At the r²SCAN+U+rVV10 level, CrInMnI6 (space group #163) shows a maximum local moment m_max of 4.61 μ_B, a magnetic polarization J of 0.00 T, a magnitude of the spin polarisation P at the Fermi energy of 0.0 % and a ferromagnetic stabilization energy relative to the lowest competing magnetic order of -24 meV per magnetic atom. At the HSE06 level, K2GeF6 (space group P-3m1) shows a calculated bandgap of 8.63 eV.